Computed values

silver selenide (Ag2Se) in Pnma, no. 62
functional: r²SCAN+rVV10
density: 8.16 g/cm³
energy above competing phases: 12 meV/atom
cohesive energy: 3.11 eV/atom
experiment: Ag2Se (P212121): cohesive energy = 2.91 eV per atom (heats of formation); Ag2Se (orthorhombic, P212121): density = 8.2 g/cm³

intermetallic MnCo5 in P-3m1, no. 164
functional: DFT (r2SCAN)
density: 8.53 g/cm³
energy above competing phases: 5 meV/atom
cohesive energy: 4.55 eV/atom
states at Fermi level: 0.88 per eV per atom

NbPd2 in Immm
functional: DFT (r2SCAN)
density: 10.87 g/cm³
energy above competing phases: -34 meV/atom
cohesive energy: 5.31 eV/atom
states at Fermi level: 0.58 per eV per atom

NdBi2O4I in P4/mmm
functional: DFT (r2SCAN)
density: 8.11 g/cm³
energy above competing phases: -72 meV/atom

HfSbH in P-6m2
functional: DFT (r2SCAN)
density: 10.45 g/cm³
energy above competing phases: -82 meV/atom
cohesive energy: 4.34 eV/atom

cerium platinum beryllium nitride CePt2Be2N in I4/mmm, no. 139
functional: DFT-PBEsol
density: 11.39 g/cm³
energy above competing phases: 48 meV/atom
states at Fermi level: 1.02 per eV per atom

zirconium tungsten nitride Zr3WN6 in Ia-3, no. 206
functional: DFT (r2SCAN)
density: 7.20 g/cm³
energy above competing phases: 26 meV/atom
cohesive energy: 6.76 eV/atom

zirconium iron silicide Zr3FeSi3 in C2/m, no. 12
functional: DFT (r2SCAN)
density: 5.88 g/cm³
energy above competing phases: 9 meV/atom
cohesive energy: 5.96 eV/atom
states at Fermi level: 0.42 per eV per atom

hatchite (TlAgPbAs2S5)
functional: r²SCAN+rVV10
density: 5.78 g/cm³
energy above competing phases: -9 meV/atom
cohesive energy: 3.36 eV/atom
experiment: density = 5.81 g/cm³ (hatchite)

zirconium cobalt germanide ZrCoGe3 in Cmmm, no. 65
functional: DFT (r2SCAN)
density: 7.42 g/cm³
energy above competing phases: 60 meV/atom
cohesive energy: 4.77 eV/atom
states at Fermi level: 0.30 per eV per atom

indium gallium nitride In2GaN3 in Cmc21, no. 36
functional: DFT (r2SCAN)
density: 6.74 g/cm³
energy above competing phases: 13 meV/atom
cohesive energy: 3.94 eV/atom

Ba1 O6 Sn1 Sr1 Zr1 in P4/nmm, no. 129
functional: r²SCAN+rVV10
density: 6.27 g/cm³
energy above competing phases: 38 meV/atom
cohesive energy: 6.17 eV/atom

cadmium manganese telluride Cd4MnTe5 in I-4, no. 82
functional: r²SCAN+rVV10
density: 5.60 g/cm³
energy above competing phases: 7 meV/atom
cohesive energy: 2.65 eV/atom

copper nickel oxide CuNi2O4 in C2/m, no. 12
functional: DFT (r2SCAN)
density: 6.00 g/cm³
energy above competing phases: 81 meV/atom
cohesive energy: 4.43 eV/atom
states at Fermi level: 0.43 per eV per atom

Li6Si2O7 in P-421m
functional: DFT (r2SCAN)
density: 2.43 g/cm³
energy above competing phases: 16 meV/atom
cohesive energy: 5.17 eV/atom

Ca2 Ga1 Ge1 N1 in P21/m, no. 11
functional: DFT (r2SCAN)
density: 3.63 g/cm³
energy above competing phases: 159 meV/atom
cohesive energy: 3.83 eV/atom
states at Fermi level: 0.28 per eV per atom